| formula | space group | method | result |
|---|---|---|---|
| orthorhombic ZnMgO₂ | #26 | r²SCAN | magnetic moment 0.00 μB/atom |
| AgAuCl2 | R-3m | HSEsol | formation energy -0.38 eV/atom |
| tetragonal Cd₂AsI | #115 | HSE06 | computed least direct gap 1.43 eV; computed band gap with spin-orbit coupling 1.27 eV |
| NaCl-type SnSe (100) surface | - | r²SCAN | surface energy 0.19 J/m2 |